Calculated properties

Task: estimate the DFT-r2SCAN result for Ti3Mo4 (space group R3m).
Answer: phonon-limited resistivity at 300 K 43.6 μΩ cm

Task: estimate the DFT-PBEsol result for MgSc2Zr (space group P4/mmm).
Answer: phonon-limited resistivity at 300 K 55.4 μΩ cm

Q: What does DFT-PBEsol give for WRu3N4 (space group P3m1)?
A: The phonon-limited resistivity at 300 K is 37.8 μΩ cm.

Task: estimate the DFT-PBEsol result for HfAgGa2 (space group P4/mmm).
Answer: phonon-limited resistivity at 300 K 14.1 μΩ cm

Q: What does DFT-PBEsol give for La3RhAl3Ge2 (space group P-62m)?
A: The phonon-limited resistivity at 300 K is 53.3 μΩ cm.

Task: estimate the DFT-PBEsol result for PdTeSe (space group P21/m).
Answer: phonon-limited resistivity at 300 K 20.5 μΩ cm

Q: What does DFT-PBEsol give for Hf2ZrCN2 (space group I4/mmm)?
A: The phonon-limited resistivity at 300 K is 12.2 μΩ cm.

Q: What does DFT-r2SCAN give for TiB (space group I41/amd)?
A: The phonon-limited resistivity at 300 K is 20.3 μΩ cm.
As measured, TiB (rhombic, Pnma) has a resistivity of 40 μΩ cm.

Task: estimate the DFT-r2SCAN result for YNi2Ga (space group P63/mmc).
Answer: phonon-limited resistivity at 300 K 15.1 μΩ cm

Task: estimate the DFT-PBEsol result for LaAg2Zn (space group R-3m).
Answer: phonon-limited resistivity at 300 K 37.5 μΩ cm

Q: What does DFT-r2SCAN give for Cu2Sn (space group P4/nmm)?
A: The phonon-limited resistivity at 300 K is 6.3 μΩ cm.

Q: What does DFT-PBEsol give for TiWP (space group Pmmn)?
A: The phonon-limited resistivity at 300 K is 50.7 μΩ cm.

Task: estimate the DFT-r2SCAN result for V4Ta (space group R-3m) (remark: doubtful).
Answer: phonon-limited resistivity at 300 K 47.8 μΩ cm

Task: estimate the DFT-PBEsol result for Sc2ZrSe4 (space group Cmmm).
Answer: phonon-limited resistivity at 300 K 47.3 μΩ cm

Task: estimate the DFT-r2SCAN result for Zr6AgP2 (space group P-62m).
Answer: phonon-limited resistivity at 300 K 83.0 μΩ cm

Q: What does DFT-PBEsol give for face-centered cubic platinum (under uniaxial strain of +3% in the [111] direction) (remark: doubtful)?
A: The phonon-limited resistivity at 300 K is 8.5 μΩ cm.
When unstrained Pt (Fm-3m) is measured, the resistivity is 10.7 μΩ cm (293 K).